Crystal, Symmetry, Functional, Shear modulus of elasticity [GPa], Tensile modulus [GPa]
K2TeSe2, Cmc21, r2SCAN+rVV10, 13, 32
monoclinic intermetallic ThZr5Ni2, Cm, r2SCAN, 38, 100
tetragonal rhodium boride (RhB), I4_1md, r2SCAN, 78, 214
Ba4TiIr2O12, R-3m, r2SCAN, 22, 61
monoclinic Co4As11Te, Cm, r2SCAN, 82, 199
hexagonal tantalum niobium nitride (TaNb3N4), P6_3/mmc, r2SCAN, 218, 539
TiVAl4, I41md, PBEsol, 84, 206
cubic intermetallic Zr4W3Re9, Pm-3m, r2SCAN, 134, 346
hexagonal lanthanum copper iron oxide (La2CuFeO5), P-6m2, r2SCAN+U, 28, 78
Fe2O(AsO4), P21/c, r2SCAN+U, 38, 100
trigonal lithium manganese tantalum sulfide (LiMnTaS3), P3m1, r2SCAN, 41, 104
rhombohedral magnesium vanadium oxide (MgVO2), R-3m, r2SCAN, 121, 296
La4Fe6O15, Cm, r2SCAN, 43, 115
monoclinic FeTiSiO5, Cc, r2SCAN+U, 75, 193
orthorhombic intermetallic CrRu, Pmma, r2SCAN, 69, 185
orthorhombic yttrium copper oxide (Y2Cu2O5), Pbam, r2SCAN+U, 62, 163
trigonal intermetallic TiV2Co9, P-3m1, r2SCAN, 101, 260
tetragonal intermetallic FePd2Au, P4/mmm, r2SCAN, 66, 177
cubic tantalum manganese nickel antimonide (TaMn7Ni8Sb8), F-43m, r2SCAN, 61, 155
orthorhombic cobalt iridium boride (Co2IrB), Cmcm, r2SCAN, 103, 274
tetragonal intermetallic MnPdBe, P4/mmm, r2SCAN, 76, 192
CaLaTiNbO6, Cc, r2SCAN, 72, 190
tetragonal silver zinc indium sulfide (AgZn2InS4), I-42m, r2SCAN, 23, 63
orthorhombic magnesium vanadium oxide (MgVO3), Imma, r2SCAN+U, 54, 140
tetragonal potassium manganese aluminum germanide (K2Mn3AlGe4), P4/nmm, r2SCAN, 37, 89
monoclinic strontium gallium bismuth arsenide (SrGa2BiAs), P2/m, r2SCAN+rVV10, 31, 76
orthorhombic Ti2GeSi3, Pmmn, r2SCAN, 106, 249
triclinic Ge2ON2, P-1, r2SCAN, 137, 333
CoGeS3, C2221, r2SCAN, 25, 62
Nb3Mn2FeSi3, Amm2, r2SCAN+rVV10, 112, 275
triclinic copper vanadium oxide (CuV2O6), P-1, r2SCAN+U, 28, 69
hexagonal titanium chromium arsenide (TiCrAs), P-62m, PBEsol, 101, 258